Calculated properties

rock-salt lead telluride (space group Fm3̄m, cubic), biaxially strained by +2% in the (001) plane, cell otherwise fixed by WC → strain energy 10.18 meV/atom, average in-plane stress (tensile positive) 2.314 GPa
iron (space group I4/mmm, tetragonal), +3.38% [110]/[001] shear strain by PBE → average nearest-neighbor distance 2.430 Å, shortest bond length from Fe to its first coordination sphere 2.430 Å, maximum first-shell Fe–neighbour separation r_max 2.567 Å